{"compound": "GdAl₂₃Ge₆O₄₈", "space_group": "Pm", "method": "DFT-r2SCAN", "remark": "the magnetic order is undecided", "net magnetization [μB per atom]": 0.1}
{"compound": "MgPo", "space_group": "F-43m", "method": "r2SCAN+rVV10", "net magnetization [μB per atom]": 0.0}
{"compound": "Zr₃Te", "space_group": "P4₂/n", "method": "DFT-r2SCAN", "net magnetization [μB per atom]": 0.0}
{"compound": "La₃Ga₃Mo₂O₁₂", "space_group": "Ia-3d", "method": "DFT-HSE06", "net magnetization [μB per atom]": 0.0}
{"compound": "ScGa₃Al₂", "space_group": "P-3m1", "method": "DFT-r2SCAN", "net magnetization [μB per atom]": 0.0}
{"compound": "Pb₁₅InTe₁₆", "space_group": "Im-3m", "method": "revTPSS", "net magnetization [μB per atom]": 0.0}
{"compound": "B2Se3", "space_group": "Cc", "method": "DFT-r2SCAN", "net magnetization [μB per atom]": 0.0}
{"compound": "BC₃₅N₂", "space_group": "Cm", "method": "r2SCAN+rVV10", "net magnetization [μB per atom]": 0.0}
{"compound": "CrB-type ThRh", "method": "DFT-r2SCAN", "net magnetization [μB per atom]": 0.0}
{"compound": "HfZn3", "space_group": "Pm-3m", "method": "DFT-r2SCAN", "net magnetization [μB per atom]": 0.0}
{"compound": "Zr₃ZnO", "space_group": "Cmcm", "method": "DFT-r2SCAN", "net magnetization [μB per atom]": 0.0}
{"compound": "Cs₈Pb₇SnO₁₂", "space_group": "Pm", "method": "DFT-HSE06", "net magnetization [μB per atom]": 0.0}
{"compound": "CaPt₅", "space_group": "P6/mmm", "method": "DFT-r2SCAN", "net magnetization [μB per atom]": 0.0}
{"compound": "AgZnSeBr", "space_group": "Pca2₁", "method": "r2SCAN+rVV10", "net magnetization [μB per atom]": 0.0}
{"compound": "IrCu₃H₆", "space_group": "Im-3m", "method": "r2SCAN+rVV10", "net magnetization [μB per atom]": 0.0}
{"compound": "Ba4CoTa2NbO12", "space_group": "R-3m", "method": "DFT-r2SCAN", "remark": "the magnetic order is undecided", "net magnetization [μB per atom]": 0.0}